Calculations on an O vacancy with added 2 H near the interface of SiO2 on Si0.5Ge0.5(001) strained to Si (0.3 Å into the Si0.5Ge0.5 from interface 1) with HISS (remark: one site in one model; one charge is only metastable; the same calculation in HSE06 missed its lab check) yield a transition level above valence band of Si0.5Ge0.5 (+2/+1) of -0.06 eV, a transition level above valence band of Si0.5Ge0.5 (+2/0) of -1.20 eV and a transition level above valence band of Si0.5Ge0.5 (+1/0) of -2.33 eV.